When interstitial O (O_i) in monoclinic gallia (lowest-energy configuration for each charge state) is calculated with DFT-HSE06 (remark: not checked against measurements), the V_rel (q = -2, E_F = VBM) is 9.8 Å^3, the relaxation volume for q = -2, E_F at the CBM is -5.0 Å^3, the formation energy shift per percent of tensile biaxial (001) strain, q = -2, at E_F = E_V is -89 meV/% and the strain coefficient of the formation energy for uniaxial stress along [100], tension positive, charge state q = -2, E_F = VBM is 102 meV/%.
When gaseous VO2 (name: vanadium dioxide) is calculated with binary-encounter-Bethe (BEB) theory on Hartree-Fock orbitals with an ωB97M-V threshold (remark: not checked against measurements; its ionization threshold is unsure; Hartree-Fock's electronic state may differ from DFT's), the total electron-impact ionization cross section at the peak is 5.96 Å² and the incident electron energy at maximum ionization cross section is 100 eV.
We ran r2SCAN+rVV10 on one CO2 molecule in OSG (SiCOH) with a Si-CH2-Si to Si-O-Si ratio of 1:3 (Si32C16O48H32 cell) (single-cell bottleneck, ring: 8 Si + 8 O, centre to nearest atom of unperturbed glass: 2.13 Å, shortest contact: O–H 2.10 Å) (remark: not checked against measurements; the glass is a bond-switching model) and found that its gas permeation barrier, taken as the maximum insertion energy along the easiest path through the glass with respect to the free gas is 0.06 eV, its diffusion activation energy E_D (maximum along the most favourable pathway through the glass, measured from the most stable site) is 0.47 eV and its change in the permeation barrier due to zero-point motion is 0.03 eV.
When an O atom (neighbours In at 2.04 Å (which has 5 O), In at 2.10 Å (5 O), In at 2.11 Å (6 O)) in amorphous InGaZnO4 of low density (5.53 g/cm³) (defect-free, quenched sample 2, 1 eV broadening, energy scale calibrated to ZnO's measured peak) is calculated with LAK with a full core hole on r2SCAN geometries (remark: such values missed their lab check; a learned potential made the glass), the E_onset (O K-edge, σ = 0.25 Mb) is 531.44 eV, the spectral centroid E_c of the oxygen K-edge absorption in the range 528 to 548 eV is 538.22 eV, the energy of the 1st of 3 peaks in the oxygen K-edge X-ray absorption spectrum is 533.2 eV, the energy of the 2nd of 3 peaks in the O K-edge XANES is 536.3 eV and the hν at O K-edge XAS peak 3 of 3 is 539.7 eV.
We ran DFT-r2SCAN on 1/3[-12-10](10-10) slip in indium(III) nitride [P63mc] (interplanar spacing 2.05 Å at the slip plane) (remark: not checked against measurements) and found that its unstable stacking-fault energy, relaxed only along the normal is 1496 mJ/m², its fractional slip displacement at the energy maximum, relaxed only along the plane normal is 0.5 and its ideal shear strength (atoms relaxed only normal to the slip plane) is 13.88 GPa.
We ran ωB97M-V without VV10//ωB97X-D3(BJ) on gaseous RuCl3Br (name: bromotrichlororuthenium) (remark: a ground state's spin is unsure) and found that its molecular dipole moment is 0.19 D.
We ran DFT-r2SCAN on the interstitial-interstitial H–O complex in aluminum [Fm-3m] (pair at 2.22 Å in a cell of 108 lattice sites, bridged by 2 host atoms, 4 Al in the first shell of H, 4 in that of O) and found that its change in total relaxation volume on association of the two defects is -0.3 Å^3, its greatest distance moved by a host atom is 0.16 Å, its H Bader charge is -1.09 e, its minimum H-Al distance is 1.78 Å, its O Bader charge is -1.84 e and its minimum O-Al distance is 1.87 Å.
When CHCCHCCH adsorbed on Al/Ir-terminated IrAl(110) is calculated with r2SCAN+rVV10//rev-vdW-DF2 (remark: the same calculation in rev-vdW-DF2 missed its lab check), the ΔE_f [CH4(g)/H2(g) reference] is 6.84 eV.
We ran r2SCAN+rVV10 on a surface O atom (bonded to H and Si, and to In of the adsorbate; 0.1 Å above the adsorbate-free surface's top heavy atom) beside the adsorbed product of the step In-O-H* + Hf(NMe2)4 → In-O-Hf(NMe2)3* + HNMe2 (earlier: InMe3 binds at O-H and loses Me as CH4, then H2O replaces the grafted group's Me with OH, releasing CH4 (twice)) on SiO2(101) (α-cristobalite, single SiOH: 4.9 nm⁻²) (coverage = 0.61/nm2) (remark: the product may have lower forms) and found that its r(O-H) is 0.97 Å, its r(O-Si) is 1.66 Å and its oxygen–indium bond distance to the adsorbate is 2.38 Å.
We ran RPBE//rev-vdW-DF2 on CCHCHCCHCC(ads) → CHCCHCC(ads) + CHC(ads) on Mo(110) and found that its forward barrier E_a,fwd, referenced to the adsorbed reactant is 1.09 eV.
When the reaction RuO3* → RuO2* + O* on Ru(0001) precovered with 7.9 CO per nm² (1.02 nm² cell) is calculated with r2SCAN+rVV10//rev-vdW-DF2 (remark: the same calculation in rev-vdW-DF2 missed its lab check on clean surfaces' barriers; any barrier to entering the layer is left out), the apparent activation energy relative to the gas-phase reactant is -4.39 eV.
When SiC [P63mc] (4H polytype, in compression along [2-1-10], other stresses relaxed) is calculated with DFT-PBEsol (remark: not checked against measurements; in r2SCAN an instability sets in before the peak), the ideal compressive strength (first maximum of the true stress) is 125.6 GPa and the engineering compressive strain at the ideal compressive strength is 19.2 %.
We ran DFT-r2SCAN on ZrO2:(Lu,Ta) in the polar Pca2₁ phase, on 6.25% and 6.25% of cation sites respectively (zero stress, single Zr28Lu2Ta2O64 SQS, single domain, axis 1 ∥ long axis, axis 3 ∥ P (fluorite reference)) (remark: not checked against measurements) and found that its elastic constant C44 is 85 GPa, its elastic constant C55 is 82 GPa and its elastic constant C66 is 120 GPa.
We ran CCSD(T)//ωB97X-D3(BJ) on the gas-phase ion-pair dissociation e⁻ + YBr3 → YBr2⁺ + Br⁻ + e⁻ (remark: not checked against measurements) and found that its thermodynamic threshold (T = 0 K) is 7.99 eV.
When a Mg substitutional on Al (Mg_Al) in aluminum nitride (charge state -1, free-carrier scattering neglected, defect concentration 1 × 10²⁰ cm⁻³, directionally averaged) is calculated with PBEsol (partly with r2SCAN force constants) + T-matrix and Boltzmann transport (remark: the same calculation in r2SCAN missed its lab check on dopants that give free carriers; the defect's scattering is probably a little low), the suppression of the phonon thermal conductivity at room temperature is 20 % and the 300 K thermal resistivity rise due to defects is 0.78 m K/kW.
We ran transition-state theory on PBEsol with r2SCAN+rVV10's prefactor on the Ru monomer on W(110) with a quarter of the first-layer atoms replaced by Ag (remark: not checked against measurements; the added element's arrangement is assumed; the prefactor is assumed, and may be tenfold off) and found that its rate constant k_ex(25 °C) per path for exchange with a surface atom is 1.5e-15 s⁻¹, its rate constant k_ex(100 °C) per path for exchange with a surface atom is 5e-10 s⁻¹, its rate constant k_ex(250 °C) per path for exchange with a surface atom is 0.00096 s⁻¹ and its rate constant k_ex(400 °C) per path for exchange with a surface atom is 2.9 s⁻¹.
When one Ar atom in glassy phosphosilicate network of composition Si32P4O74 with 0.125 P atoms per Si (at the bottleneck of one simulation cell, within a ring of 9 Si, 1 P and 10 O, centered 2.23 Å from the nearest atom of the unperturbed glass, shortest contact Ar···O 2.70 Å) is calculated with r2SCAN on r2SCAN+rVV10 geometries (remark: not checked against measurements; the glass is a bond-switching model), the gas permeation barrier, taken as the maximum insertion energy along the easiest path through the glass with respect to the free gas is 1.27 eV and the diffusion activation energy E_D (maximum along the most favourable pathway through the glass, measured from the most stable site) is 1.15 eV.
When an ordinary bond between two Si atoms near the SiO2/Si(001) boundary in model 3 (1.6 Å into the Si from interface 1, total charge +1, reaction: Si-H-Si → Si-Si + H on a nearby anion) is calculated with HISS (remark: one path at one site in one model; not checked against measurements), the forward activation energy is 1.72 eV.
When the reaction Al(acac)(CH3)* → Al(CH3)* + acac* on Ni(111) (acac: acetylacetonate) is calculated with RPBE//rev-vdW-DF2 (remark: this method puts whole depositions too far uphill), the ΔE_rxn (species adsorbed separately) is 0.83 eV.
We ran HSE06 on r2SCAN geometries on an H atom (neighbours In at 1.81 Å (which has 4 O), Ga at 1.91 Å (4 O); nearest O at 2.42 and 2.56 Å) at interstitial H (charge -1; as H on metal; nearest metals In at 1.8 Å, Ga at 1.9 Å, Zn at 3.3 Å, In at 3.4 Å and In at 3.4 Å) in amorphous In-Ga-Zn oxide (In:Ga:Zn = 2:2:1) (remark: such values missed their lab check, which had only other elements; a learned potential made the glass; usually not the lowest form at this charge; includes a lasting rearrangement of the glass) and found that its ²H quadrupolar coupling constant (C_Q) is 0.064 MHz and its η (EFG) is 0.27.
When the etch step *NbO + *F → NbOF(g) (the Nb is an adatom, and takes F from the terrace) on Nb(110) with a terrace F coverage of 3.3 nm⁻² (1.23 nm² surface cell) is calculated with rev-vdW-DF2//r2SCAN+rVV10 (remark: not checked against measurements), the reverse activation energy from the adsorbed products is 0.42 eV.
When the electron-attachment-induced fragmentation of vapor-phase SiF2(OSiH3) into SiF(OSiH3)⁻ and neutral F is calculated with ωB97M-V//ωB97X-D3(BJ) (remark: not checked against measurements), the thermodynamic threshold (T = 0 K) is 4.20 eV.
When the reaction Si2H5* → SiH2* + SiH3* (decomposition of an adsorbed fragment; the group's SiH3 moves to a surface Si atom that is three or more bonds from its site, and its Si atom bonds to a surface Si atom that is bonded to its site) at neighbouring atoms of two dimers in one row (Si-Si2H5 and Si-H) on otherwise unpassivated Si(001)-(2×1) (2.36 nm² surface cell) is calculated with r2SCAN+rVV10 (remark: a bare dimer is flat rather than buckled in some state; an unconfirmed saddle), the ZPE correction to the barrier is -0.06 eV.
We ran transition-state theory on r2SCAN+rVV10 on the reaction C6H5S* + H2 → PhSH + H* at a full inhibitor layer of benzenethiol (bound by PhSH + OH* → C6H5S* + H2O; 2.7 per nm²) on non-crystalline Al2O3 with 7.2 surface OH groups per square nanometer (cell footprint 1.11 nm², gas pressure set to 10 Pa) (remark: this method missed its lab check on layers' densities and losses; one patch of a glass that a learned potential made; the reference surface relaxed to a lower form; the slab has a lower form) and found that its Arrhenius activation energy for desorption of the gaseous product at 250 °C is 0.86 eV, its log10 of the product desorption prefactor in s⁻¹ (250 °C) is 17.9 and its log10 of the rate coefficient for desorption of the gaseous product in s⁻¹ at 250 °C is 9.6.
We ran scalar-relativistic ωB97M-V on an isolated pair of neutral Ni and In atoms (lowest electronic state found, relative to the separate atoms) (remark: not checked against measurements) and found that its potential energy of interaction with the atoms 2.2 Å apart is -1.349 eV.
We ran r2SCAN+rVV10 on the reaction H* + H* → H2(g) (recombinative desorption) at the two atoms of one dimer (Ge-H and Sn-H) on otherwise unpassivated Ge(001)-(2×1) (2.56 nm² surface cell) (remark: not checked against measurements; the surface rearranged as it relaxed) and found that its energy of reaction to the separated products is 0.86 eV, its reaction energy to the adsorbed products, before desorption is 0.79 eV and its desorption energy of the gas-phase product is 0.07 eV.
When the gas-phase dissociative electron attachment e⁻ + SnCl2(thf) → SnCl(thf) + Cl⁻ (thf: tetrahydrofuran) is calculated with PBE0-D3(BJ)//ωB97X-D3(BJ) (remark: not checked against measurements), the thermodynamic threshold (T = 0 K) is 0.58 eV.
When wurtzite GaN with Zn on 18.8% of the cation sites and compensating vacancies on 6.25% of the N sites (stress-free, one quasi-random Ga39Zn9N45 cell) is calculated with DFT-HSE06 (remark: not checked against measurements), the a is 3.222 Å and the unit-cell dimension along the c axis is 5.225 Å.
We ran DD-RSH-CAM on Pd on W's site in 2H-WS2 [P63/mmc] (remark: less sure for a partly filled d or f shell) and found that its (-1/0) CTL above the VBM is 0.67 eV and its (-1/0) CTL below the CBM is 0.95 eV.
When the gas-phase reaction GaI → Ga + I is calculated with r2SCAN-D4//PBE0-D3(BJ) (remark: not checked against measurements; spin-orbit coupling is treated only roughly), the bond-breaking enthalpy at 298 K is 334.1 kJ/mol.
We ran ωB97M-V/C-PCM//B3LYP-D4 on the oxidative attack of peracetic acid on the Ge–Sn bond of GeH2(OH)–SnH3 (a cluster mimicking GeSn) in aqueous medium (one-step oxidation, [etchant] = 1 M, 3 extra explicit H2O) (remark: this method missed its lab check; the change with temperature is unreliable; B3LYP-D4 and ωB97M-V disagree, so the saddle may be misplaced; probably too high, as this functional overestimates saddles with a long O-O bond) and found that its base-10 logarithm of the per-bond Eyring rate in s⁻¹ at 80 °C and an etchant concentration of 1 mol L⁻¹ is -7.2.
When the Ruddlesden-Popper phase Sr3Ti2O7 ((001) film, 0% epitaxial strain, I4/mmm phase, ideal RP cell axes, a ≤ b) is calculated with DFT (LDA) (remark: the same calculation in PBEsol on the r2SCAN+rVV10 structure missed its lab check), the a-axis high-frequency permittivity ε_∞ is 5.55, the high-frequency dielectric constant along b is 5.55 and the ε_∞ (E ∥ c) is 5.28.